formula, symmetry, system, theory, remark, result
interstitial H in amorphous In-Ga-Zn oxide (In:Ga:Zn = 2:2:1), -, "mean over samples, Fermi level at the conduction band minimum, against ½H2", DD-PBE0, "a learned potential made the glass; the activation energy is too high, to judge by measurements", "E_f + Em (lowest formation energy, long-range migration barrier), q = +1 0.63 eV"
a-In–Ga–Zn–O with cation ratio In:Ga:Zn = 2:1:1, -, nearest metal to an H on metal at an O vacancy holding one H (charge +1), r2SCAN ΔSCF, "not checked against measurements; a learned potential made the glass; without the cell's charged background, about 0.2 eV higher per unit of positive charge; some sites include a lasting rearrangement of the glass", "min. ΔBE(Zn 2p) (7 Zn sites, vs. mean Zn BE of the defect-free film) 0.18 eV; XPS binding-energy shift of Zn 2p from the zinc average in the defect-free film (highest value among 7 sites where the probed atom is Zn) 0.83 eV; average Zn 2p BE shift for the 4 sites with 3 O and 1 H nearest neighbors (vs. the Zn mean in the defect-free film) 0.45 eV; average Zn 2p BE shift for the 3 sites with 4 O and 1 H nearest neighbors (vs. the Zn mean in the defect-free film) 0.38 eV"
monoclinic HfO2, -, "Be_Hf, charge -1, spin 1/2, about C1 symmetry, nucleus: Hf with 7 O at 2.03 to 2.20 Å, 2.19 Å from the atom with the most spin", HSE06 hybrid DFT, this charge is never the stable one; the isotropic part lacks core polarization, Hf-177 isotropic HFCC -22.7 MHz; axial part (A∥ − A_iso)/2 of the ¹⁷⁷Hf hyperfine tensor -0.77 MHz
SiH2I adsorbed on Si-terminated CoSi2(111) precovered with 2.7 Me-amd per nm², -, "1.49 nm² cell, Me-amd: N,N'-dimethylacetamidinate", rev-vdW-DF2, an adsorbed state may be short-lived; the layer has a lower arrangement that the search missed, "net Bader charge of the adsorbate -0.26 e; work function change upon adsorption, ΔΦ 0.62 eV; maximum harmonic vibrational wavenumber of the adsorbate 2057 1/cm"
clean wz-ZnO(10-10) surface, -, "ordered monolayer of the phosphonic acid C2H7O3P (R-PO(OH)2 → RPO3H* + H*, R = ethyl, H* on a surface anion), coverage 2.39 molecules nm⁻², 2 per surface cell", rev-vdW-DF2, "this kind of calculation missed its lab check; such changes were mostly too negative; protons moved, so the layer isn't quite the equation's product", Φ_coated − Φ_uncoated (step in E_vac at zero band bending) -0.19 eV
Al-doped antipolar orthorhombic Pbca Hf0.5Zr0.5O2 with 12.5% Al on the cation sites and 3.12% charge-compensating O vacancies on the O sites, -, "coherent with the (001) plane of the polar phase at +2% biaxial strain, in its own most stable orientation, one SQS supercell (Hf14Zr14Al4O62)", HSE06 on r2SCAN+rVV10 geometries, not checked against measurements, E − E(monoclinic film) 117.2 meV per formula unit
the reaction SiH3CH3* → CH3* + SiH3* on Ni/Si-terminated NiSi(111) precovered with 1.7 CH2CHCH2 per nm², -, 1.16 nm² cell, RPBE//rev-vdW-DF2, "the reactant is unbound in this method, so this means little", activation barrier relative to the adsorbed reactant 1.30 eV
hexagonal La2O3, P-3m1, "Si on La's site next to Sr on La's site, charge 0, atom: Sr with 7 O at 2.41 to 2.90 Å, part of the defect", HSE06 ΔSCF on r2SCAN geometries, "such values missed their lab check, which had only other elements", Sr 3d binding energy minus that of strontium substituting for lanthanum in charge state -1 0.26 eV
Zr, "P6_3/mmc, no. 194", "sheared along [2-1-10] on (0001), cell otherwise free to relax", r2SCAN meta-GGA, -, stored elastic energy under 17.5% shear deformation 60.0 meV/atom; stored elastic energy under 19.2% shear deformation 69.4 meV/atom; stored elastic energy under 21% shear deformation 78.3 meV/atom
β-ZrF4(100) decorated with a single ZrF4 unit, -, "reaction Zr* + 4 F* + 3 H2(g) → ZrH3F(g) + 3 HF(g) at the added Zr atom (originally bonded to 6 F), simulation cell with a 1.54 nm² cross-section parallel to the surface", RPBE//r2SCAN+rVV10, r2SCAN+rVV10 missed its lab check on which materials etch, overall ΔE per removed atom 6.48 eV
splitting of surface-bound SiH2I2 into surface-bound SiH2I and I on the Co/Si-terminated (100) face of CoSi already carrying 8.5 adsorbed chlorine atoms per square nanometer, -, 1.17 nm² of surface per periodic cell, r2SCAN+rVV10//rev-vdW-DF2, "not checked against measurements; the surface itself rearranges; it may split as it lands; the layer rearranges into a higher form than its reference, and a lower one may exist; the slab's lower magnetic state isn't used", "reaction energy relative to isolated adsorbed species, without coadsorbate interactions 1.08 eV"
Mg at the coherent twin boundary of a Σ3 (111)[1-10] symmetric tilt bicrystal of fcc Al, -, "dopant on Al site, 2.89 dopant atoms/nm²", LAK + Landauer transport, the same calculation in r2SCAN missed its lab check on pure metals' clean boundaries; the solute hardly binds there; the solute's site lies off the boundary plane; may not be converged, solute-induced increase in specific grain boundary resistance 0.020 fΩ m²; specific resistance (resistance × area) 0.154 fΩ m²; average electron reflection coefficient 17.4 %; G/A (Landauer) 1.133 ×10¹⁵ S/m²